DFT results

[r²SCAN+U] UNb2O6 [C2/m, #12]: average Bader volume of U = 17.3 Å^3, average Bader volume of Nb = 10.1 Å^3, average Bader volume of O = 13.6 Å^3
[r²SCAN+U] FeTiO3 [Cc]: average Bader volume of Fe = 9.4 Å^3, average Bader volume of Ti = 7.0 Å^3, average Bader volume of O = 12.1 Å^3
[r2SCAN] Mn2Ni9Bi [P4/mmm, #123]: average Bader volume of Mn = 10.2 Å^3, average Bader volume of Ni = 11.8 Å^3, average Bader volume of Bi = 17.8 Å^3
[r2SCAN] Sr3Rh4Al12 [P6_3/mmc, #194]: average Bader volume of Sr = 17.5 Å^3, average Bader volume of Rh = 33.9 Å^3, average Bader volume of Al = 12.2 Å^3
[r2SCAN] YZrIn2 [P4/mmm]: average Bader volume of Y = 18.3 Å^3, average Bader volume of Zr = 19.1 Å^3, average Bader volume of In = 29.1 Å^3
[r2SCAN] WPd5Cu4 [P4/mmm]: average Bader volume of W = 14.3 Å^3, average Bader volume of Pd = 15.5 Å^3, average Bader volume of Cu = 11.1 Å^3
[r2SCAN] body-centered cubic Hg: average Bader volume of Hg = 27.0 Å^3
[r2SCAN] ZrCoB4 [Pbam, #55]: average Bader volume of Zr = 11.3 Å^3, average Bader volume of Co = 9.2 Å^3, average Bader volume of B = 7.9 Å^3
[r²SCAN+rVV10] CsPbBiTe3 [P2_1/m, #11]: average Bader volume of Cs = 40.7 Å^3, average Bader volume of Pb = 31.1 Å^3, average Bader volume of Bi = 26.2 Å^3, average Bader volume of Te = 48.3 Å^3
[r2SCAN] CaAg7Ga5 [Imm2, #44]: average Bader volume of Ca = 14.3 Å^3, average Bader volume of Ag = 19.4 Å^3, average Bader volume of Ga = 16.2 Å^3
[r2SCAN] RhIrCu [P4/nmm]: average Bader volume of Rh = 14.0 Å^3, average Bader volume of Ir = 14.3 Å^3, average Bader volume of Cu = 11.2 Å^3
[r2SCAN] Hf3NiPd3As4 [Pm, #6]: average Bader volume of Hf = 13.7 Å^3, average Bader volume of Ni = 12.9 Å^3, average Bader volume of Pd = 18.0 Å^3, average Bader volume of As = 20.9 Å^3
[r2SCAN] Ti4PtC2 [Cmcm]: average Bader volume of Ti = 9.6 Å^3, average Bader volume of Pt = 25.5 Å^3, average Bader volume of C = 13.8 Å^3
[r²SCAN+U] MoP4O12 [P-1, #2]: average Bader volume of Mo = 10.5 Å^3, average Bader volume of P = 2.9 Å^3, average Bader volume of O = 16.1 Å^3
[r2SCAN] MgZrAg2 [Fm-3m, #225]: average Bader volume of Mg = 6.2 Å^3, average Bader volume of Zr = 16.0 Å^3, average Bader volume of Ag = 26.8 Å^3
[r²SCAN+rVV10] RbInSiTe4 [P21/m]: average Bader volume of Rb = 30.8 Å^3, average Bader volume of In = 22.7 Å^3, average Bader volume of Si = 15.6 Å^3, average Bader volume of Te = 47.2 Å^3